{"compound": "I substituting for one Si atom at a depth of 4.5 Å in Si-terminated IrSi(011)", "system": "indices refer to a cell with b < a < c", "method": "rev-vdW-DF2", "remark": "a whole plane shifted sideways, so it may depend on the slab's size", "height of I above the clean surface's top atoms [Å]": -4.41, "displacement of I from the lattice site [Å]": 0.39, "distance from I to the nearest Ir [Å]": 2.59, "distance from I to the nearest Si [Å]": 3.03, "Bader charge of I [e]": 0.36, "largest displacement of a host atom [Å]": 0.62}